Simulation summary

[PBEsol] Ti2EuBaO5 (I4mm, tetragonal): formation enthalpy = -3.00 eV per atom
[r2SCAN] Sc2MgGeO6 (R3, rhombohedral): formation enthalpy = -3.06 eV per atom
[r2SCAN] Al3Ag4Co (R3m, rhombohedral), neutral V_Ag (site 4 of 4), cell size N_atoms = 32: density of states within about 0.4 eV of the Fermi energy = 0.377 states/eV per atom, spin polarisation in the vicinity of the Fermi level = -17.49 %, net spin magnetisation per cell = 3.846 Bohr magnetons, maximum site-projected spin moment = 1.066 Bohr magnetons
[r2SCAN+rVV10] AgScTe2 (R3m, rhombohedral), neutral V_Ag, 28-atom cell, chemical potentials of the pure elements: defect formation energy = 0.33 eV
[SevenNet-l3i5 (machine-learned potential)] Al3NAsSb (Cm, monoclinic), neutral V_N (site 1 of 2), 36-atom cell, chemical potentials of the pure elements: defect formation energy = 2.44 eV
[MGGAC] SnMgK2Te4 (I-42m, tetragonal), neutral V_K, cell size N_atoms = 32 (remark: doubtful): net spin magnetisation per cell = 0.932 Bohr magnetons
[r2SCAN+rVV10] W2Ba3O9 (R-3c, rhombohedral), Te_W, on 1 of 4 sublattice sites: computed largest Eg near the Fermi energy = 3.870 eV, computed occupied-unoccupied gap = 3.870 eV
[PBEsol] scheelite-type VLuO4 (I4_1/a, tetragonal), Au_V, 12.5% Au substitution (remark: doubtful: the cell's symmetry or starting geometry may have kept it from a lower structure): net spin magnetisation per cell = 2 Bohr magnetons, maximum site-projected spin moment = 0.433 Bohr magnetons